Simulation summary

compound, system, method, remark, "change in ideal work of separation per segregant atom, Rice-Wang thermodynamic model, segregant on the TaN fracture surface (negative if embrittling) [eV]"
interstitial F at the coincidence interface of Si-terminated NiSi2(111) with Ta-terminated WC-type TaN(0001), "one solute atom per 0.88 nm², matched at 7:12 surface cells, rotated by 10.9°, TaN strained by -1% and -1%", RPBE, "the same calculation in r2SCAN missed its lab check; an idealized interface, with no sites tried inside the TaN; the conductor would break within itself first", -2.72